Formula & Case & Method & Remark & NQCC C_Q for Ga-71 [MHz] \\
\hline
a-InGaZnO4 model prepared by cooling at 270 K/ps & Ga atom (bonded to 5 O; 3.38 Å from the defect) at interstitial H (charge -1; as H on metal; nearest metals Ga at 1.7 Å, In at 2.0 Å, In at 2.7 Å, Ga at 3.1 Å and Ga at 3.1 Å) & LAK on r2SCAN geometries & such values missed their lab check; a learned potential made the glass; usually not the lowest form at this charge & 16.4 \\